Calculated properties

At the r²SCAN+rVV10 level, InCaSe2 (space group P4/mmm, tetragonal) shows a 400–700 nm absorption cross section per volume of a sphere in water in the small-particle limit of 5.4 μm²/μm³ and a 700–1350 nm absorption cross section per volume of a sphere in water in the small-particle limit of 25 μm²/μm³.
According to r²SCAN+rVV10, Ca4Sb2N (space group I4/mmm) has an interband ε2 at 0.5 eV of 20, an interband ε2 at 0.75 eV of 9.6, an interband ε2 at 1 eV of 13, an interband ε2 at 1.25 eV of 3.7, an interband ε2 at 1.5 eV of 2.1 and an interband ε2 at 2 eV of 0.14.
At the r²SCAN+U level, RhMnCa2O6 (space group C2/m, monoclinic) shows a principal EFG component Vzz at the Ca site of -2.82 ×10²¹ V/m², an electric field gradient asymmetry η at the calcium nucleus of 0.46, a magnitude of the Ca quadrupole coupling constant of 2.78 MHz, a maximum calcium nuclear quadrupole resonance (NQR) frequency of 0.583 MHz, a principal EFG component Vzz at the Mn site of 0.19 ×10²¹ V/m² and an electric field gradient asymmetry η at the manganese nucleus of 0.30.
At the DFT-r2SCAN level, Zn5Cu4Pt (space group P4/mmm, tetragonal) shows an interband ε2 at 0.5 eV of 85, an interband ε2 at 0.75 eV of 34, an interband ε2 at 1 eV of 17, an interband ε2 at 1.25 eV of 13, an interband ε2 at 1.5 eV of 12 and an interband ε2 at 2 eV of 5.0.
At the r²SCAN+rVV10 level, LaLi2KI6 (space group R3, rhombohedral) shows a normalized first moment of the occupied I 5p projected density of states about the VBM of -1.09 eV.
According to r²SCAN+U, YNp2O6 (space group P-1) has a net magnetization of 0.56 μ_B/atom.
According to r²SCAN with spin–orbit coupling, Zr3Mn3Ge2Si (space group P-62m) has a magnetic anisotropy constant K of -0.36 MJ/m³, an E_MCA of -0.11 meV per magnetic atom and a spin magnetization μ₀M of 0.63 T.
According to r²SCAN+rVV10, C14H16Cl2N4O4 (space group C2/c, monoclinic) has a Bader volume averaged over C sites of 8.7 Å³, a Bader volume averaged over H sites of 4.9 Å³, a Bader volume averaged over O sites of 15.1 Å³, a Bader volume averaged over N sites of 13.7 Å³ and a Bader volume averaged over Cl sites of 35.7 Å³.